{"compound": "silicon (Si)", "space_group": "P63/mmc", "system": "hexagonal-diamond structure, in shear on (0001) along [2-1-10], other stresses relaxed", "method": "HSE06 on r2SCAN geometries", "remark": "on a coarse k-mesh that may miss the band edges", "Eg at the highest stress reached with r2SCAN [eV]": 0.00}
{"compound": "barium fluoride (BaF2)", "space_group": "Fm-3m", "system": "fluorite-type structure, in tension along [111], other stresses relaxed", "method": "HSE06 on r2SCAN geometries", "remark": "on a coarse k-mesh that may miss the band edges", "Eg at the highest stress reached with r2SCAN [eV]": 8.45}